Compound  Space group  Case  Functional  Remark  Result
Nb3Mn  Cmmm  -  HSE03  -  volume 16.1 Å³/atom
rhombohedral HgGa4P4Se  R3m, #160  +1.5% biaxial strain in the (0001) plane  GGA-PBEsol  without LO-TO splitting  highest zone-center phonon frequency 364 cm-1
monoclinic GeSSe  P2_1/c, #14  -  r2SCAN+D3(BJ)  -  calculated band gap 2.18 eV
tetragonal CsKRb2Li4Te4  I4mm, #107  -  optPBE-vdW  -  formation energy -1.14 eV/atom